DFT results

GGA-PBEsol predicts that orthorhombic MgHgTe₂ (space group Pmn2₁) has a bulk elastic modulus of 38 GPa.

GGA-PBEsol gives cubic Ti₃Zn (space group Pm3̄n) a bulk elastic modulus of 123 GPa.

MACE-MPA-0 (machine-learned potential) gives hexagonal NaZnP (space group P6₃/mmc) a bulk elastic modulus of 44 GPa.

GGA-PBEsol gives tetragonal HfPtO₄ (space group I4₁md) a bulk elastic modulus of 235 GPa.